DFT results

When CaGaGeH [P3m1, trigonal] is calculated with r2SCAN, the modulus of rigidity is 44 GPa and the elastic modulus is 106 GPa. We ran r2SCAN on Ni6SiB [P4/mmm, tetragonal] and found that its K0 is 248 GPa. We ran diffusion Monte Carlo on cohesion (with LDA's fixed nodes, against r2SCAN) on KTeF5 (potassium pentafluorotellurate) [Pbcm, orthorhombic] and found that its DMC correction to the cohesive energy is -0.12 eV/atom. We ran r2SCAN on HfMoSi [Pnma, orthorhombic] and found that its volumetric mass density is 10.19 g/cm^3, its formation energy ΔEcp relative to the most competing phases is -64 meV per atom, its cohesive energy per atom is 6.32 eV/atom and its DOS at the Fermi level is 0.38 per eV per atom. When NdFeAl4 [Pmma] (no spin) is calculated with r2SCAN, the ΔEf is -0.4 eV/atom. When Na3Ca3AlAs4 [P63mc, hexagonal] is calculated with r2SCAN, the volumetric mass density is 3.12 g/cm^3, the formation energy ΔEcp relative to the most competing phases is -31 meV per atom and the cohesive energy per atom is 3.28 eV/atom. We ran PBE0 on Ba2CuF6 [Cmce, orthorhombic] and found that its ΔEf is -3.3 eV/atom. We ran G0W0@r2SCAN (with r2SCAN's spin-orbit coupling added) on La2Hf2O7 [Cmc21] and found that its calculated minimum direct band gap (G0W0+SOC) is 6.75 eV and its calculated Eg,dir − Eg (G0W0+SOC) is 0.00 eV. When a (1 0 0)-oriented surface of BeSO4 (beryllium sulfate) [I-4, tetragonal] is calculated with r2SCAN, the surface energy per unit area is 0.6 J/m². When Nb3Si2 [P4/mbm, tetragonal] is calculated with r2SCAN (remark: the crystal is unstable), the energy released on H2 uptake is 0.29 eV per molecule. We ran r2SCAN+DMFT at 600 K with a fixed double counting on Fe2CoAl [Immm, orthorhombic] and found that its smaller of the magnetic-ion shares of the valence and conduction band edge states in DMFT, taken as 0 when no gap exists or a wide band sets it is 0.00 %. We ran r2SCAN on Mo4N3 (10-11) [P63/mmc, hexagonal] and found that its surface energy per unit area is 2.5 J/m².